DFT results

We ran r2SCAN+rVV10 on SrBiSe3 [C2/m] and found that its mh* along b is 0.16 m_e, its mh at 7° to the (001) plane normal is 0.56 m_e and its m* of holes at 7° from the a-axis is 2.7 m_e.
When AgBePO4 [I-4] is calculated with r2SCAN, the in-plane (ab) hole effective mass is 5.0 m_e and the hole eff. mass (c direction) is 12 m_e.
We ran r2SCAN on Li4Sc3PuSe8 [R-3m] and found that its in-plane (ab) hole effective mass is 1.4 m_e and its hole eff. mass (c direction) is 22 m_e.
We ran r2SCAN+rVV10 on Cs2LiNbS4 [P-1] and found that its mh* (8° from b) is 1.1 m_e, its effective hole mass along a direction tilted 8° from the normal to the b–c plane is 1.4 m_e and its mh at 2° to the (001) plane normal is 18 m_e.